Relaxed structures from a DFT study of interstitial B at the threading edge (a-type) dislocation in SiC (P63mc)

They can include metastable forms and reference structures, such as a clean host or a free molecule. Learned potentials proposed many of the starting structures, and made any amorphous part.

The defect in the perfect supercell (BC240Si240, charge +3), relaxed in r2SCAN:
481
Lattice="15.3883 -15.992 0 15.3883 15.992 0 0 0 10.0766" pbc="T T T"
Si 10.76 -7.986 -0.001
Si 20.013 -7.986 -0.001
Si 6.154 -5.332 0
Si 9.229 -5.327 0
Si 21.544 -5.327 0
Si 24.62 -5.332 0
Si 7.697 -2.667 -0.001
Si 10.772 -2.663 -0.001
Si 13.848 -2.66 -0.001
Si 16.925 -2.659 -0.001
Si 20.002 -2.663 -0.001
Si 23.077 -2.666 -0.001
Si 9.238 -0.001 -0.001
Si 12.311 0.001 0
Si 15.387 0.002 0
Si 18.462 0.001 0
Si 21.536 -0.001 -0.001
Si 10.775 2.664 0
Si 13.849 2.665 0
Si 16.924 2.665 0
Si 19.998 2.664 0
Si 6.168 5.333 -0.001
Si 9.239 5.33 0
Si 12.312 5.329 0.001
Si 15.387 5.328 0.001
Si 18.462 5.329 0.001
Si 21.535 5.33 0
Si 24.605 5.333 -0.001
Si 7.699 7.999 0
Si 10.773 7.994 0.001
Si 13.849 7.992 0.001
Si 16.925 7.992 0.001
Si 20.001 7.994 0.001
Si 23.075 7.999 0
Si 12.308 10.655 0
Si 15.387 10.653 0.001
Si 18.466 10.655 0.001
Si 13.844 13.313 0
Si 16.929 13.313 0
B 15.386 -12.44 1.267
C 13.968 -13.257 1.841
C 16.805 -13.257 1.841
C 15.387 -10.799 1.841
C 12.291 -10.651 1.889
C 18.483 -10.651 1.889
C 7.69 -7.994 1.889
C 10.766 -7.993 1.888
C 13.851 -8.018 1.884
C 16.922 -8.018 1.884
C 20.008 -7.993 1.888
C 6.151 -5.328 1.889
C 9.229 -5.329 1.888
C 12.311 -5.338 1.887
C 15.387 -5.336 1.886
C 18.463 -5.338 1.887
C 21.544 -5.329 1.888
C 24.622 -5.328 1.888
C 4.609 -2.66 1.888
C 7.691 -2.664 1.888
C 10.77 -2.668 1.888
C 13.848 -2.668 1.888
C 16.925 -2.668 1.888
C 20.003 -2.668 1.888
C 23.083 -2.664 1.888
C 26.164 -2.659 1.888
C 3.058 0.014 1.884
C 6.149 0.003 1.886
C 9.23 -0.001 1.888
C 12.309 -0.001 1.888
C 15.387 -0.002 1.888
C 18.465 -0.001 1.888
C 21.543 -0.001 1.888
C 24.624 0.002 1.886
C 27.716 0.015 1.884
C 4.594 2.674 1.884
C 7.685 2.667 1.888
C 10.768 2.665 1.888
C 13.847 2.664 1.889
C 16.926 2.664 1.889
C 20.006 2.665 1.888
C 23.088 2.666 1.888
C 26.18 2.674 1.884
C 6.159 5.333 1.888
C 9.233 5.331 1.889
C 12.309 5.33 1.889
C 15.387 5.329 1.889
C 18.464 5.33 1.889
C 21.541 5.331 1.889
C 24.615 5.333 1.888
C 7.696 7.998 1.889
C 10.771 7.996 1.889
C 13.848 7.995 1.889
C 16.925 7.995 1.889
C 20.002 7.996 1.889
C 12.31 10.66 1.889
C 15.387 10.659 1.889
C 18.464 10.66 1.889
C 13.848 13.321 1.888
C 16.926 13.321 1.888
C 15.387 15.971 1.889
Si 9.22 -8.878 2.522
Si 12.289 -8.863 2.526
Si 15.387 -8.85 2.528
Si 18.485 -8.863 2.526
Si 21.554 -8.878 2.522
Si 7.689 -6.216 2.521
Si 10.764 -6.21 2.521
Si 13.85 -6.209 2.522
Si 16.924 -6.209 2.522
Si 20.009 -6.21 2.521
Si 23.085 -6.216 2.521
Si 6.155 -3.554 2.52
Si 9.232 -3.551 2.52
Si 12.31 -3.55 2.52
Si 18.463 -3.55 2.52
Si 21.542 -3.551 2.52
Si 24.618 -3.554 2.52
Si 15.387 -3.547 2.52
Si 1.545 -0.917 2.526
Si 4.624 -0.892 2.522
Si 7.698 -0.89 2.52
Si 10.773 -0.888 2.52
Si 13.849 -0.886 2.52
Si 16.925 -0.886 2.52
Si 20 -0.888 2.52
Si 23.075 -0.89 2.52
Si 26.149 -0.891 2.522
Si 29.229 -0.917 2.526
Si 3.105 1.76 2.528
Si 6.162 1.771 2.522
Si 9.235 1.775 2.52
Si 12.311 1.776 2.52
Si 15.387 1.777 2.52
Si 18.463 1.776 2.52
Si 21.538 1.775 2.52
Si 24.612 1.771 2.522
Si 27.67 1.761 2.528
Si 4.643 4.45 2.526
Si 7.704 4.443 2.521
Si 10.775 4.441 2.521
Si 13.849 4.44 2.521
Si 16.924 4.44 2.521
Si 19.998 4.441 2.521
Si 23.069 4.443 2.521
Si 26.13 4.45 2.527
Si 9.237 7.108 2.521
Si 12.311 7.105 2.521
Si 15.387 7.104 2.521
Si 18.462 7.104 2.521
Si 21.536 7.107 2.521
Si 10.771 9.769 2.521
Si 13.848 9.766 2.521
Si 16.926 9.766 2.521
Si 20.003 9.769 2.521
Si 12.305 12.428 2.521
Si 15.387 12.424 2.522
Si 18.468 12.428 2.521
Si 15.387 -14.321 2.595
Si 13.756 -11.496 2.595
Si 17.017 -11.496 2.595
C 15.387 -14.22 4.443
C 13.844 -11.547 4.442
C 16.93 -11.547 4.443
C 9.228 -8.883 4.415
C 12.304 -8.883 4.416
C 15.387 -8.903 4.407
C 18.469 -8.883 4.416
C 21.545 -8.883 4.415
C 7.691 -6.218 4.414
C 10.768 -6.218 4.414
C 13.849 -6.223 4.412
C 16.924 -6.223 4.412
C 20.005 -6.218 4.414
C 23.082 -6.218 4.414
C 6.152 -3.552 4.414
C 9.23 -3.553 4.414
C 12.309 -3.555 4.413
C 15.387 -3.556 4.413
C 18.464 -3.555 4.413
C 21.543 -3.553 4.414
C 24.621 -3.552 4.414
C 1.536 -0.893 4.416
C 4.612 -0.885 4.413
C 7.691 -0.887 4.413
C 10.77 -0.889 4.414
C 13.848 -0.89 4.414
C 16.926 -0.89 4.414
C 20.004 -0.889 4.414
C 23.083 -0.887 4.413
C 26.161 -0.885 4.413
C 29.237 -0.893 4.416
C 3.06 1.786 4.407
C 6.15 1.778 4.412
C 9.23 1.776 4.414
C 12.309 1.776 4.414
C 15.387 1.775 4.414
C 18.465 1.776 4.414
C 21.543 1.776 4.414
C 24.623 1.778 4.412
C 27.713 1.786 4.407
C 4.619 4.446 4.416
C 7.695 4.442 4.415
C 10.771 4.441 4.414
C 13.848 4.441 4.415
C 16.925 4.441 4.415
C 20.002 4.441 4.414
C 23.079 4.442 4.415
C 26.155 4.445 4.416
C 9.233 7.107 4.415
C 12.309 7.106 4.415
C 15.387 7.106 4.415
C 18.464 7.106 4.415
C 21.541 7.107 4.415
C 10.771 9.772 4.415
C 13.848 9.771 4.415
C 16.926 9.771 4.415
C 20.003 9.772 4.415
C 12.309 12.436 4.415
C 15.387 12.435 4.415
C 18.465 12.436 4.415
Si 10.755 -7.985 5.041
Si 13.836 -7.986 5.036
Si 16.937 -7.986 5.036
Si 20.018 -7.985 5.04
Si 6.15 -5.332 5.039
Si 9.225 -5.326 5.039
Si 12.304 -5.325 5.038
Si 15.387 -5.323 5.038
Si 18.469 -5.325 5.038
Si 21.548 -5.326 5.039
Si 24.623 -5.332 5.039
Si 4.616 -2.672 5.038
Si 7.693 -2.666 5.038
Si 10.769 -2.663 5.038
Si 13.847 -2.662 5.038
Si 16.926 -2.662 5.038
Si 20.004 -2.663 5.038
Si 23.081 -2.665 5.038
Si 26.157 -2.672 5.038
Si 3.078 -0.014 5.036
Si 6.159 -0.003 5.038
Si 9.235 0 5.038
Si 12.31 0.001 5.038
Si 15.387 0.001 5.038
Si 18.463 0.001 5.038
Si 21.539 0 5.038
Si 24.614 -0.003 5.039
Si 27.695 -0.014 5.036
Si 4.629 2.671 5.036
Si 7.701 2.666 5.038
Si 10.774 2.665 5.038
Si 13.849 2.665 5.039
Si 16.924 2.665 5.039
Si 19.999 2.665 5.038
Si 23.073 2.666 5.038
Si 26.144 2.671 5.036
Si 6.171 5.338 5.04
Si 9.24 5.332 5.039
Si 12.313 5.329 5.039
Si 15.387 5.328 5.039
Si 18.461 5.329 5.039
Si 21.533 5.332 5.039
Si 24.602 5.338 5.041
Si 7.702 8 5.039
Si 10.775 7.994 5.039
Si 13.849 7.991 5.039
Si 16.924 7.991 5.039
Si 19.999 7.994 5.039
Si 23.071 8 5.039
Si 12.31 10.653 5.039
Si 15.387 10.65 5.039
Si 18.464 10.653 5.039
Si 13.847 13.308 5.041
Si 16.927 13.308 5.041
Si 13.843 -13.33 5.058
Si 16.931 -13.329 5.057
Si 15.387 -10.655 5.058
Si 12.279 -10.644 5.053
Si 18.494 -10.644 5.053
Si 15.387 15.958 5.053
C 12.303 -10.658 6.933
C 18.471 -10.657 6.933
C 7.69 -7.995 6.927
C 10.768 -7.994 6.928
C 13.849 -7.995 6.922
C 16.924 -7.995 6.922
C 20.006 -7.994 6.928
C 6.153 -5.33 6.927
C 9.23 -5.329 6.927
C 12.309 -5.33 6.926
C 15.387 -5.331 6.925
C 18.464 -5.33 6.925
C 21.543 -5.329 6.927
C 24.62 -5.33 6.927
C 4.615 -2.665 6.926
C 7.692 -2.665 6.926
C 10.77 -2.666 6.926
C 13.848 -2.666 6.926
C 16.925 -2.666 6.926
C 20.003 -2.666 6.926
C 23.081 -2.665 6.926
C 26.158 -2.665 6.926
C 3.077 0.001 6.922
C 6.154 0 6.926
C 9.232 -0.001 6.926
C 12.309 -0.001 6.926
C 15.387 -0.001 6.926
C 18.464 -0.001 6.926
C 21.542 -0.001 6.926
C 24.619 0 6.926
C 27.696 0.001 6.922
C 4.615 2.664 6.922
C 7.693 2.664 6.926
C 10.77 2.664 6.926
C 13.848 2.664 6.927
C 16.925 2.664 6.927
C 20.003 2.664 6.926
C 23.08 2.664 6.926
C 26.158 2.664 6.922
C 6.157 5.332 6.928
C 9.233 5.33 6.927
C 12.31 5.329 6.927
C 15.387 5.329 6.927
C 18.464 5.329 6.927
C 21.54 5.33 6.927
C 24.616 5.332 6.928
C 7.694 7.997 6.927
C 10.771 7.995 6.927
C 13.848 7.994 6.927
C 16.925 7.994 6.927
C 20.002 7.995 6.927
C 12.309 10.66 6.927
C 15.387 10.659 6.928
C 18.465 10.66 6.927
C 13.847 13.324 6.928
C 16.926 13.324 6.928
C 15.387 15.985 6.933
C 13.851 -13.325 6.957
C 16.923 -13.325 6.957
C 15.387 -10.665 6.957
Si 12.284 -12.431 7.547
Si 15.387 -12.438 7.54
Si 18.489 -12.43 7.547
Si 13.829 -9.755 7.547
Si 16.945 -9.755 7.547
Si 1.543 0.864 7.547
Si 29.231 0.863 7.547
Si 10.751 -9.762 7.56
Si 20.023 -9.762 7.56
Si 9.222 -7.101 7.559
Si 12.3 -7.097 7.554
Si 15.387 -7.096 7.552
Si 18.473 -7.097 7.554
Si 21.552 -7.101 7.558
Si 4.614 -4.447 7.558
Si 7.69 -4.441 7.558
Si 10.767 -4.438 7.558
Si 13.846 -4.435 7.557
Si 16.927 -4.435 7.557
Si 20.006 -4.438 7.557
Si 23.083 -4.441 7.558
Si 26.159 -4.447 7.558
Si 3.08 -1.789 7.554
Si 6.157 -1.781 7.557
Si 9.233 -1.777 7.558
Si 12.309 -1.774 7.558
Si 15.387 -1.773 7.558
Si 18.464 -1.774 7.558
Si 21.54 -1.777 7.558
Si 24.616 -1.781 7.557
Si 27.693 -1.789 7.554
Si 4.625 0.883 7.553
Si 7.7 0.887 7.557
Si 10.774 0.889 7.558
Si 13.849 0.889 7.558
Si 16.924 0.889 7.558
Si 20 0.889 7.558
Si 23.074 0.887 7.557
Si 26.148 0.883 7.553
Si 6.168 3.556 7.554
Si 9.239 3.554 7.558
Si 12.312 3.553 7.558
Si 15.387 3.553 7.559
Si 18.461 3.553 7.558
Si 21.535 3.554 7.558
Si 24.606 3.556 7.554
Si 7.704 6.222 7.559
Si 10.776 6.218 7.559
Si 13.849 6.216 7.559
Si 16.924 6.216 7.559
Si 19.998 6.218 7.559
Si 23.069 6.223 7.559
Si 9.237 8.885 7.559
Si 12.311 8.879 7.559
Si 15.387 8.877 7.559
Si 18.462 8.879 7.559
Si 21.537 8.885 7.559
Si 13.847 11.538 7.559
Si 16.926 11.538 7.559
Si 15.387 14.193 7.56
C 12.29 -12.429 9.446
C 18.483 -12.428 9.446
C 13.83 -9.761 9.446
C 16.943 -9.761 9.446
C 15.387 -7.108 9.45
C 1.539 0.868 9.446
C 4.615 0.889 9.45
C 26.158 0.889 9.45
C 29.235 0.868 9.446
C 10.766 -9.771 9.455
C 20.007 -9.771 9.455
C 9.229 -7.106 9.453
C 12.306 -7.106 9.451
C 18.468 -7.106 9.451
C 21.544 -7.106 9.453
C 4.614 -4.442 9.453
C 7.691 -4.442 9.452
C 10.77 -4.443 9.452
C 13.848 -4.443 9.451
C 16.926 -4.443 9.451
C 20.004 -4.443 9.452
C 23.082 -4.442 9.452
C 26.16 -4.442 9.453
C 3.076 -1.78 9.451
C 6.153 -1.777 9.452
C 9.231 -1.777 9.452
C 12.309 -1.778 9.452
C 15.387 -1.778 9.452
C 18.464 -1.778 9.452
C 21.542 -1.777 9.452
C 24.62 -1.777 9.452
C 27.698 -1.78 9.451
C 7.693 0.888 9.452
C 10.77 0.888 9.452
C 13.848 0.888 9.452
C 16.925 0.888 9.452
C 20.003 0.888 9.452
C 23.08 0.888 9.452
C 6.157 3.555 9.451
C 9.232 3.554 9.452
C 12.309 3.553 9.453
C 15.387 3.553 9.453
C 18.464 3.553 9.453
C 21.541 3.554 9.452
C 24.616 3.555 9.451
C 7.695 6.22 9.453
C 10.771 6.219 9.453
C 13.848 6.218 9.453
C 16.925 6.218 9.453
C 20.002 6.219 9.453
C 23.078 6.22 9.453
C 9.233 8.885 9.453
C 12.31 8.884 9.453
C 15.387 8.883 9.453
C 18.464 8.884 9.453
C 21.54 8.885 9.453
C 13.848 11.548 9.453
C 16.925 11.548 9.453
C 15.387 14.211 9.455
C 15.387 -12.438 9.587
Si 13.756 -13.379 9.997
Si 17.017 -13.379 9.997
Si 15.387 -10.556 9.998
Si 12.287 -10.649 10.074
Si 18.486 -10.649 10.074
Si 13.84 -7.968 10.069
Si 16.933 -7.968 10.069
Si 12.307 -5.321 10.075
Si 15.387 -5.317 10.073
Si 18.467 -5.321 10.075
Si 4.622 -2.673 10.075
Si 26.152 -2.672 10.075
Si 3.096 -0.02 10.07
Si 6.165 -0.006 10.074
Si 24.608 -0.006 10.074
Si 27.677 -0.02 10.07
Si 4.643 2.658 10.069
Si 7.704 2.663 10.075
Si 23.07 2.663 10.075
Si 26.13 2.658 10.07
Si 15.387 15.968 10.073

The defect in the perfect supercell (BC240Si240, charge +2, net moment 1 μB), relaxed in r2SCAN:
481
Lattice="15.3883 -15.992 0 15.3883 15.992 0 0 0 10.0766" pbc="T T T"
Si 18.484 -10.65 0.001
Si 12.29 -10.648 0
Si 10.762 -7.985 0
Si 20.011 -7.987 0
Si 6.154 -5.333 0
Si 9.229 -5.326 0
Si 12.306 -5.319 -0.001
Si 21.544 -5.327 0
Si 24.62 -5.332 0
Si 4.622 -2.674 -0.001
Si 7.695 -2.666 0
Si 10.771 -2.662 0
Si 13.848 -2.66 0
Si 16.925 -2.66 0
Si 20.003 -2.662 0
Si 23.078 -2.666 -0.001
Si 9.236 0 0
Si 12.311 0.001 0
Si 15.387 0.002 0
Si 18.463 0.001 0
Si 21.538 -0.001 -0.001
Si 7.703 2.663 -0.001
Si 10.774 2.664 0
Si 13.849 2.665 0
Si 16.924 2.665 0
Si 19.999 2.664 0
Si 6.166 5.333 0
Si 9.237 5.33 0
Si 12.311 5.329 0
Si 15.387 5.328 0
Si 18.462 5.329 0
Si 21.536 5.33 0
Si 24.607 5.334 0
Si 7.697 7.998 0
Si 10.772 7.994 0
Si 13.848 7.992 0
Si 16.925 7.991 0
Si 20.001 7.993 0
Si 23.076 7.998 0
Si 12.308 10.655 0
Si 15.387 10.653 0
Si 18.466 10.654 0
Si 13.845 13.313 -0.001
Si 16.93 13.313 0
Si 15.389 15.968 0
B 15.36 -12.441 1.251
C 13.954 -13.265 1.844
C 16.825 -13.27 1.847
C 15.384 -10.783 1.846
C 12.283 -10.643 1.891
C 18.488 -10.648 1.891
C 10.762 -7.987 1.888
C 13.839 -8 1.887
C 16.931 -8.004 1.886
C 20.01 -7.989 1.888
C 6.153 -5.331 1.889
C 9.229 -5.327 1.889
C 12.308 -5.328 1.888
C 15.387 -5.332 1.887
C 18.464 -5.331 1.887
C 21.544 -5.328 1.888
C 24.621 -5.33 1.888
C 4.615 -2.667 1.888
C 7.692 -2.664 1.888
C 10.77 -2.664 1.889
C 13.848 -2.665 1.888
C 16.925 -2.665 1.888
C 20.004 -2.665 1.888
C 23.082 -2.664 1.888
C 26.161 -2.664 1.887
C 3.068 -0.005 1.887
C 6.152 0.001 1.888
C 9.231 0 1.888
C 12.309 0 1.889
C 15.387 0 1.888
C 18.465 0 1.888
C 21.543 0 1.888
C 24.624 0.002 1.887
C 27.711 0.001 1.885
C 4.611 2.674 1.887
C 7.692 2.665 1.888
C 10.771 2.665 1.889
C 13.848 2.664 1.889
C 16.926 2.664 1.889
C 20.004 2.665 1.889
C 23.083 2.666 1.887
C 26.166 2.676 1.885
C 6.163 5.333 1.888
C 9.234 5.33 1.889
C 12.31 5.329 1.889
C 15.387 5.329 1.889
C 18.463 5.329 1.889
C 21.539 5.33 1.889
C 24.61 5.334 1.888
C 7.696 7.998 1.888
C 10.771 7.995 1.888
C 13.848 7.993 1.889
C 16.925 7.993 1.889
C 20.002 7.994 1.889
C 23.077 7.998 1.889
C 12.309 10.658 1.888
C 15.387 10.656 1.888
C 18.466 10.657 1.889
C 13.846 13.316 1.887
C 16.929 13.315 1.888
C 15.389 15.961 1.89
Si 9.221 -8.878 2.52
Si 12.287 -8.857 2.526
Si 18.484 -8.862 2.526
Si 21.552 -8.879 2.52
Si 15.383 -8.838 2.512
Si 7.69 -6.217 2.52
Si 10.765 -6.208 2.52
Si 13.845 -6.206 2.522
Si 16.927 -6.209 2.522
Si 20.008 -6.21 2.52
Si 23.083 -6.217 2.52
Si 6.157 -3.556 2.519
Si 9.231 -3.55 2.52
Si 21.542 -3.551 2.519
Si 24.618 -3.555 2.519
Si 12.309 -3.547 2.519
Si 15.387 -3.548 2.519
Si 18.464 -3.549 2.519
Si 1.549 -0.921 2.526
Si 4.624 -0.896 2.522
Si 7.697 -0.89 2.519
Si 10.772 -0.887 2.52
Si 13.849 -0.886 2.52
Si 16.925 -0.886 2.52
Si 20.002 -0.887 2.52
Si 23.078 -0.889 2.519
Si 26.153 -0.894 2.521
Si 29.229 -0.919 2.526
Si 3.112 1.753 2.513
Si 6.163 1.773 2.522
Si 9.236 1.775 2.52
Si 12.311 1.777 2.52
Si 15.387 1.777 2.52
Si 18.463 1.777 2.52
Si 21.538 1.775 2.519
Si 24.612 1.774 2.521
Si 27.666 1.759 2.509
Si 4.645 4.447 2.526
Si 7.703 4.441 2.52
Si 10.775 4.441 2.52
Si 13.849 4.44 2.52
Si 16.924 4.44 2.52
Si 19.999 4.441 2.52
Si 23.07 4.442 2.52
Si 26.128 4.45 2.526
Si 9.236 7.107 2.52
Si 12.31 7.105 2.52
Si 15.387 7.104 2.52
Si 18.463 7.104 2.52
Si 21.538 7.107 2.52
Si 10.77 9.769 2.52
Si 13.847 9.766 2.52
Si 16.927 9.766 2.52
Si 20.004 9.768 2.52
Si 12.305 12.428 2.52
Si 15.388 12.424 2.52
Si 18.47 12.427 2.52
Si 15.393 -14.316 2.58
Si 13.76 -11.494 2.582
Si 17.008 -11.505 2.578
C 15.388 -14.221 4.436
C 13.843 -11.546 4.437
C 16.93 -11.547 4.436
C 9.229 -8.882 4.414
C 12.304 -8.881 4.416
C 15.386 -8.899 4.402
C 18.469 -8.882 4.416
C 21.545 -8.883 4.414
C 7.692 -6.218 4.414
C 10.769 -6.216 4.414
C 13.848 -6.22 4.413
C 16.925 -6.22 4.413
C 20.005 -6.217 4.414
C 23.082 -6.218 4.414
C 6.154 -3.554 4.414
C 9.231 -3.552 4.414
C 12.309 -3.553 4.414
C 15.387 -3.554 4.413
C 18.465 -3.554 4.413
C 21.543 -3.552 4.414
C 24.621 -3.553 4.413
C 1.538 -0.895 4.416
C 4.614 -0.888 4.413
C 7.692 -0.888 4.414
C 10.77 -0.888 4.414
C 13.848 -0.889 4.414
C 16.926 -0.889 4.414
C 20.004 -0.888 4.414
C 23.083 -0.887 4.413
C 26.161 -0.887 4.412
C 29.237 -0.894 4.415
C 3.064 1.783 4.403
C 6.152 1.777 4.414
C 9.231 1.776 4.414
C 12.309 1.776 4.414
C 15.387 1.776 4.414
C 18.465 1.776 4.414
C 21.543 1.777 4.413
C 24.623 1.778 4.412
C 27.712 1.785 4.399
C 4.619 4.445 4.416
C 7.695 4.442 4.414
C 10.771 4.441 4.414
C 13.848 4.441 4.415
C 16.925 4.441 4.415
C 20.003 4.441 4.414
C 23.079 4.442 4.414
C 26.154 4.446 4.416
C 9.233 7.107 4.414
C 12.309 7.106 4.414
C 15.387 7.106 4.415
C 18.464 7.106 4.415
C 21.541 7.107 4.415
C 10.77 9.772 4.414
C 13.848 9.77 4.414
C 16.926 9.77 4.414
C 20.004 9.771 4.414
C 12.309 12.435 4.414
C 15.387 12.434 4.414
C 18.466 12.435 4.414
Si 12.284 -10.646 5.049
Si 18.488 -10.648 5.048
Si 10.758 -7.986 5.04
Si 13.84 -7.988 5.034
Si 16.933 -7.988 5.033
Si 20.015 -7.987 5.04
Si 6.152 -5.332 5.038
Si 9.227 -5.326 5.039
Si 12.305 -5.324 5.038
Si 15.387 -5.324 5.038
Si 18.468 -5.325 5.038
Si 21.546 -5.327 5.038
Si 24.622 -5.332 5.038
Si 4.617 -2.671 5.038
Si 7.693 -2.665 5.038
Si 10.77 -2.663 5.038
Si 13.848 -2.662 5.038
Si 16.926 -2.662 5.038
Si 20.004 -2.663 5.038
Si 23.081 -2.665 5.037
Si 26.158 -2.671 5.037
Si 3.08 -0.011 5.034
Si 6.158 -0.003 5.038
Si 9.234 0 5.038
Si 12.31 0.001 5.038
Si 15.387 0.001 5.038
Si 18.464 0.001 5.038
Si 21.54 0 5.038
Si 24.616 -0.002 5.037
Si 27.696 -0.01 5.032
Si 4.625 2.667 5.034
Si 7.699 2.666 5.038
Si 10.773 2.665 5.038
Si 13.849 2.665 5.039
Si 16.925 2.665 5.039
Si 20 2.665 5.038
Si 23.075 2.666 5.037
Si 26.149 2.669 5.032
Si 6.167 5.336 5.04
Si 9.238 5.331 5.039
Si 12.312 5.329 5.039
Si 15.387 5.328 5.039
Si 18.462 5.329 5.039
Si 21.536 5.331 5.039
Si 24.606 5.337 5.04
Si 7.699 7.999 5.038
Si 10.773 7.994 5.039
Si 13.849 7.991 5.039
Si 16.925 7.991 5.039
Si 20 7.994 5.039
Si 23.074 7.999 5.039
Si 12.309 10.654 5.038
Si 15.387 10.652 5.039
Si 18.465 10.654 5.039
Si 13.847 13.311 5.04
Si 16.928 13.311 5.04
Si 15.388 15.963 5.048
Si 13.846 -13.328 5.052
Si 16.929 -13.329 5.053
Si 15.387 -10.657 5.053
C 12.303 -10.657 6.932
C 18.47 -10.658 6.932
C 7.691 -7.995 6.927
C 10.767 -7.993 6.928
C 13.849 -7.994 6.922
C 16.924 -7.995 6.922
C 20.006 -7.994 6.928
C 6.153 -5.331 6.927
C 9.23 -5.329 6.927
C 12.309 -5.329 6.926
C 15.387 -5.329 6.926
C 18.465 -5.329 6.925
C 21.543 -5.329 6.926
C 24.62 -5.331 6.926
C 4.616 -2.667 6.926
C 7.693 -2.665 6.926
C 10.77 -2.665 6.926
C 13.848 -2.665 6.926
C 16.926 -2.665 6.926
C 20.003 -2.665 6.926
C 23.081 -2.665 6.926
C 26.158 -2.666 6.925
C 3.078 0 6.922
C 6.155 -0.001 6.926
C 9.232 0 6.926
C 12.309 0 6.927
C 15.387 0 6.927
C 18.465 0 6.926
C 21.542 0 6.926
C 24.62 0 6.925
C 27.697 0 6.921
C 4.615 2.664 6.922
C 7.694 2.665 6.926
C 10.771 2.665 6.927
C 13.848 2.664 6.927
C 16.926 2.664 6.927
C 20.003 2.664 6.926
C 23.08 2.665 6.925
C 26.159 2.664 6.921
C 6.157 5.331 6.928
C 9.233 5.33 6.927
C 12.31 5.329 6.927
C 15.387 5.329 6.927
C 18.464 5.329 6.927
C 21.541 5.33 6.927
C 24.617 5.332 6.928
C 7.694 7.997 6.927
C 10.771 7.995 6.927
C 13.848 7.994 6.927
C 16.926 7.994 6.927
C 20.003 7.995 6.927
C 12.309 10.659 6.927
C 15.387 10.658 6.927
C 18.465 10.659 6.927
C 13.848 13.323 6.928
C 16.927 13.322 6.928
C 15.388 15.984 6.931
C 13.85 -13.325 6.955
C 16.922 -13.325 6.958
C 15.386 -10.665 6.957
Si 12.287 -12.431 7.549
Si 29.232 0.866 7.548
Si 15.385 -12.438 7.553
Si 18.485 -12.432 7.552
Si 10.754 -9.763 7.56
Si 13.831 -9.756 7.55
Si 16.942 -9.758 7.55
Si 20.019 -9.764 7.56
Si 9.224 -7.102 7.559
Si 12.302 -7.098 7.555
Si 15.387 -7.097 7.554
Si 18.471 -7.099 7.555
Si 21.549 -7.103 7.558
Si 4.615 -4.447 7.558
Si 7.691 -4.441 7.558
Si 10.767 -4.438 7.558
Si 13.847 -4.436 7.557
Si 16.927 -4.436 7.557
Si 20.006 -4.438 7.557
Si 23.083 -4.442 7.558
Si 26.159 -4.447 7.557
Si 3.08 -1.788 7.556
Si 6.157 -1.78 7.558
Si 9.232 -1.776 7.558
Si 12.309 -1.774 7.558
Si 15.387 -1.774 7.558
Si 18.465 -1.775 7.558
Si 21.541 -1.776 7.558
Si 24.617 -1.78 7.557
Si 27.694 -1.787 7.554
Si 1.543 0.866 7.55
Si 4.623 0.884 7.554
Si 7.698 0.887 7.557
Si 10.773 0.889 7.558
Si 13.849 0.889 7.558
Si 16.925 0.889 7.558
Si 20.001 0.889 7.558
Si 23.076 0.887 7.557
Si 26.151 0.884 7.553
Si 6.165 3.555 7.556
Si 9.237 3.554 7.558
Si 12.311 3.553 7.558
Si 15.387 3.553 7.559
Si 18.462 3.553 7.558
Si 21.537 3.554 7.558
Si 24.609 3.555 7.554
Si 7.701 6.222 7.558
Si 10.774 6.218 7.558
Si 13.849 6.216 7.559
Si 16.924 6.216 7.559
Si 19.999 6.218 7.559
Si 23.072 6.222 7.559
Si 9.235 8.884 7.558
Si 12.31 8.88 7.558
Si 15.387 8.878 7.559
Si 18.463 8.88 7.559
Si 21.538 8.884 7.559
Si 13.848 11.539 7.558
Si 16.927 11.539 7.559
Si 15.388 14.196 7.56
C 12.286 -12.427 9.447
C 18.487 -12.429 9.449
C 13.827 -9.755 9.448
C 16.945 -9.758 9.448
C 1.542 0.863 9.448
C 26.158 0.888 9.45
C 29.234 0.862 9.447
C 10.765 -9.769 9.456
C 20.008 -9.77 9.455
C 9.228 -7.105 9.453
C 12.304 -7.101 9.451
C 15.386 -7.105 9.451
C 18.468 -7.102 9.451
C 21.545 -7.105 9.452
C 4.615 -4.445 9.452
C 7.691 -4.442 9.452
C 10.768 -4.44 9.452
C 13.847 -4.441 9.452
C 16.926 -4.441 9.452
C 20.005 -4.44 9.452
C 23.082 -4.442 9.452
C 26.159 -4.444 9.452
C 3.079 -1.784 9.451
C 6.154 -1.778 9.452
C 9.231 -1.776 9.452
C 12.309 -1.776 9.452
C 15.387 -1.777 9.452
C 18.465 -1.777 9.452
C 21.543 -1.777 9.452
C 24.62 -1.777 9.451
C 27.696 -1.783 9.45
C 4.617 0.887 9.451
C 7.694 0.888 9.452
C 10.771 0.888 9.453
C 13.848 0.888 9.453
C 16.926 0.888 9.453
C 20.003 0.888 9.452
C 23.081 0.889 9.451
C 6.16 3.555 9.451
C 9.234 3.554 9.452
C 12.31 3.553 9.453
C 15.387 3.553 9.453
C 18.464 3.553 9.453
C 21.54 3.554 9.452
C 24.614 3.555 9.45
C 7.696 6.22 9.452
C 10.772 6.218 9.453
C 13.848 6.217 9.453
C 16.925 6.217 9.453
C 20.002 6.218 9.453
C 23.078 6.22 9.453
C 9.233 8.884 9.452
C 12.31 8.882 9.453
C 15.387 8.881 9.453
C 18.464 8.882 9.453
C 21.54 8.884 9.453
C 13.848 11.545 9.452
C 16.926 11.545 9.452
C 15.388 14.208 9.455
C 15.386 -12.438 9.607
Si 13.744 -13.387 10.013
Si 17.027 -13.387 10.023
Si 15.386 -10.541 10.021
Si 13.84 -7.969 10.074
Si 16.933 -7.971 10.074
Si 15.387 -5.318 10.075
Si 18.467 -5.32 10.075
Si 26.153 -2.673 10.075
Si 3.095 -0.021 10.074
Si 6.163 -0.005 10.075
Si 24.611 -0.005 10.074
Si 27.68 -0.019 10.072
Si 4.64 2.659 10.074
Si 23.07 2.663 10.075
Si 26.133 2.66 10.072
